Calculated properties

Task: estimate the r²SCAN+rVV10 result for a Cmce BaSiN2(010)/R-3 ZnPtF6(01-12) stack.
Answer: interfacial work of separation 1.39 J/m2, shortest distance across the interface 2.49 Å and interfacial dipole shift -5.25 eV

Task: estimate the r²SCAN+rVV10 result for a Pnma SrCaSi(001)/F-43m InP(111)B stack.
Answer: interfacial work of separation 1.67 J/m2, shortest distance across the interface 2.30 Å and interfacial dipole shift -2.84 eV

Q: What does r²SCAN+rVV10 give for a Pm-3m TlBr(110)/Fd-3m Ge(110) stack, coincidence cell 2?
A: The interfacial work of separation is 0.642 J/m2, the shortest distance across the interface is 2.47 Å and the interfacial dipole shift is -0.244 eV.

Task: estimate the r²SCAN+rVV10 result for a P-3m1 SrMg2As2(10-11)/Pmn2_1 Cu2CdSiSe4(010) stack.
Answer: interfacial work of separation 0.536 J/m2, shortest distance across the interface 2.27 Å and interfacial dipole shift -0.906 eV

Task: estimate the r²SCAN+rVV10 result for a Pnma CuSbS2(001)/Fm-3m BaO(100) stack.
Answer: interfacial work of separation 0.687 J/m2, shortest distance across the interface 1.92 Å and interfacial dipole shift 1.70 eV

Q: What does r²SCAN+rVV10 give for a C2/c SrSiO3(11-1)/P6_3/mmc InSe(0001) stack?
A: The interfacial work of separation is 0.260 J/m2, the shortest distance across the interface is 2.22 Å and the interfacial dipole shift is -0.241 eV.

Task: estimate the r²SCAN+rVV10 result for an I-42m Cu2ZnGeS4(001)/Fm-3m K2S(110) stack, coincidence cell 2.
Answer: interfacial work of separation 0.615 J/m2, shortest distance across the interface 2.18 Å and interfacial dipole shift 1.42 eV

Task: estimate the r²SCAN+rVV10 result for an I4/mcm Co2B(101)/P-6m2 WN(0001) stack.
Answer: interfacial work of separation 6.27 J/m2, shortest distance across the interface 2.24 Å and work function of Co2B minus that of WN -0.796 eV

Q: What does r²SCAN+rVV10 give for a P4/mmm Sr2Nb5O9(001)/P4_2/mnm TaO2(100) stack?
A: The interfacial work of separation is 1.10 J/m2, the shortest distance across the interface is 2.40 Å and the work function of Sr2Nb5O9 minus that of TaO2 is -3.02 eV.

Q: What does r²SCAN+rVV10 give for a P4/mmm NbRu(111)/I4_1/amd TaBO4(110) stack (remark: this method failed a lab check: work of separation)?
A: The interfacial work of separation is 2.30 J/m2.

Task: estimate the r²SCAN+rVV10 result for a R-3m Bi2Se3(0001)/P4/nmm BaHfN2(001) stack.
Answer: interfacial work of separation 0.520 J/m2, shortest distance across the interface 3.33 Å and interfacial dipole shift 2.22 eV

Q: What does r²SCAN+rVV10 give for a R3m ZrCl2(0001)/Fd-3m Ge(111) stack?
A: The interfacial work of separation is 0.283 J/m2, the shortest distance across the interface is 3.67 Å and the interfacial dipole shift is -1.09 eV.

Q: What does r²SCAN+rVV10 give for a Fm-3m Pt(111)/Imma BaAg2(121) stack, coincidence cell 3?
A: The interfacial work of separation is 2.68 J/m2, the shortest distance across the interface is 2.62 Å and the work function of Pt minus that of BaAg2 is 3.25 eV.

Task: estimate the r²SCAN+rVV10 result for a P-3m1 BaMg2Sb2(0001)/P4/nmm ThOS(001) stack.
Answer: interfacial work of separation 0.691 J/m2, shortest distance across the interface 2.50 Å and interfacial dipole shift -0.889 eV

Q: What does r²SCAN+rVV10 give for an Im-3m K(111)/P6_3/mmc V2AlC(0001) stack?
A: The interfacial work of separation is 1.10 J/m2, the shortest distance across the interface is 3.01 Å and the work function of K minus that of V2AlC is -2.62 eV.

Task: estimate the r²SCAN+rVV10 result for a F-43m LiZnP(110)/F-43m GaAs(110) stack.
Answer: interfacial work of separation 1.54 J/m2, shortest distance across the interface 2.41 Å and interfacial dipole shift -0.855 eV

Q: What does r²SCAN+rVV10 give for a P6_3/mmc Ti(0001)/C2/c GdNbO4(110) stack, coincidence cell 3 (remark: this method failed a lab check: work of separation)?
A: The interfacial work of separation is 2.05 J/m2.

Q: What does r²SCAN+rVV10 give for a F-43m BP(110)/F-43m ZnSe(110) stack?
A: The interfacial work of separation is 0.921 J/m2, the shortest distance across the interface is 2.09 Å and the interfacial dipole shift is 0.761 eV.

Q: What does r²SCAN+rVV10 give for P63/mmc C(0001) on Cmc21 Si2N2O(010) (remark: this method failed a lab check: work of separation)?
A: The interfacial work of separation is 0.329 J/m2.

Task: estimate the r²SCAN+rVV10 result for Cmcm CrB(111) on Cc Ga2Se3(010) (remark: this method failed a lab check: work of separation).
Answer: interfacial work of separation 1.12 J/m2

Q: What does r²SCAN+rVV10 give for a P6_3/mmc Hf(0001)/P6_3/mmc Zr(0001) stack, coincidence cell 3?
A: The interfacial work of separation is 3.68 J/m2, the shortest distance across the interface is 2.87 Å and the work function of Hf minus that of Zr is 0.160 eV.

Q: What does r²SCAN+rVV10 give for Fm-3m NaF(100) on Pm-3m BaZrO3(100)?
A: The interfacial work of separation is 0.729 J/m2, the shortest distance across the interface is 2.23 Å and the interfacial dipole shift is -0.761 eV.

Task: estimate the r²SCAN+rVV10 result for a P-3m1 HfS2(0001)/R-3c Al2O3(0001) stack.
Answer: interfacial work of separation 0.442 J/m2, shortest distance across the interface 2.63 Å and interfacial dipole shift -0.290 eV

Task: estimate the r²SCAN+rVV10 result for a P4mm BaTiO3(100)/Pmna PdP2O6(210) stack.
Answer: interfacial work of separation 0.759 J/m2, shortest distance across the interface 2.74 Å and interfacial dipole shift -3.68 eV